1. Zn$_2$NbHf [P4/mmm, no. 123], neutral $\mathrm{v_{Hf}}$, supercell of 32 atoms: hybrid DFT (HSE06) near-Fermi-level density of states (DOS, window half-width ≈ 0.4 eV) 0.506 states/eV per atom
2. SnI$_2$O$_6$F$_2$, $\mathrm{P_{O}}$ (site 1 of 3) in a sheet, 1 out of 18: DFT-PBEsol (remark: doubtful) EA 5.04 eV
3. In$_2$RhS$_4$ [Imma, no. 74], neutral $\mathrm{v_{In}}$ (4-fold site), supercell of 28 atoms: hybrid DFT (HSE06) near-Fermi-level density of states (DOS, window half-width ≈ 0.4 eV) 0.121 states/eV per atom
4. CuAgLa, thin (110)-oriented layer, around 8 Å in thickness, indices relative to the ordered structure's axes: hybrid DFT (HSE06) near-Fermi-level density of states (DOS, window half-width ≈ 0.2 eV) 0.567 states/eV per atom
5. Co$_3$Fe$_2$, thin (0001)-oriented layer, ~8 Å slab cut parallel to the {111} planes of the cubic parent structure: PBEsol+DMFT long-time d-shell moment in the paramagnet (maximum over sites) 2.413 Bohr magnetons, maximum short-time (τ = 0) d-shell moment 2.682 Bohr magnetons
6. MnFePtNi3 [P4mm], (110) surface, 5.6 Å film: hybrid DFT (HSE06) net magnetization 1.75 μB per atom
7. BiPtBa(11-20) surface [P6$_3$/mmc, no. 194], d$_{slab}$ = 7.0 Å: DFT (r2SCAN) electron work function 3.46 eV
8. Pd8InGa2 [Immm]: DFT (r2SCAN) a 4.072 Å, lattice parameter b 6.883 Å, c-axis lattice parameter 12.19 Å, density ρ 10.75 g/cm^3, average distance from each atom to its closest neighbor 2.618 Å, minimum interatomic distance 2.556 Å
9. W$_2$Te$_5$Se [P1, no. 1]: r2SCAN+rVV10 density ρ 8.957 g/cm^3, average distance from each atom to its closest neighbor 2.745 Å, a 7.031 Å, lattice parameter b 7.130 Å, c-axis lattice parameter 8.991 Å, mean nearest-neighbour (NN) distance of tellurium for a coordination number of 2 2.804 Å
10. anatase TiO2 [I41/amd], (101) surface, 10.5 Å film: HSE12s EA 4.37 eV; vs experiment: TiO2 (anatase, I41/amd): electron affinity = 3.9 eV
11. ZnAg$_5$Mg$_4$(110) surface [P4/mmm, no. 123], d$_{slab}$ = 6.9 Å: DFT (r2SCAN) surface energy per unit area 0.92 J m⁻²
12. Zn$_6$MgO$_7$ [Imm2, no. 44]: DFT (r2SCAN) computed largest energy gap near the Fermi level 1.404 eV, computed energy of the lowest unoccupied state relative to the highest occupied state 1.404 eV
13. VZnO$_3$(100) surface [Pnma, no. 62], d$_{slab}$ = 10.2 Å: DFT-PBEsol near-Fermi-level density of states (DOS, window half-width ≈ 0.2 eV) 0.258 states/eV per atom, spin polarization near the Fermi level 98.67 %, maximum atom-resolved spin moment 1.070 Bohr magnetons
14. Li2MoOF5 [Cm]: DFT (r2SCAN) maximum atom-resolved spin moment 0.537 Bohr magnetons
15. Ba2WO5 [Pnma], Fe substituting for W, 1 in 4: PBEsol+U net magnetic moment of the simulation cell (spin only) 4 Bohr magnetons, maximum atom-resolved spin moment 2.713 Bohr magnetons
16. Sc$_6$SiSe$_3$S$_2$ [C2/m, no. 12]: DFT (LDA) near-Fermi-level density of states (DOS, window half-width ≈ 0.4 eV) 0.476 states/eV per atom